Q: What does r²SCAN give for Ni2Ru3Rh6 (P-1)?
A: The electronic DOS at the Fermi energy is 1.16 per eV per atom.

Q: What does r2SCAN+SOC give for FrLaZnSe3 (Cmcm)?
A: The valence-band spin splitting is 0.00 meV, the valence-band spin-splitting coefficient α is 0.00 eV Å, the conduction-band spin splitting is 0.00 meV and the k-linear conduction-band spin-splitting coefficient is 0.00 eV Å.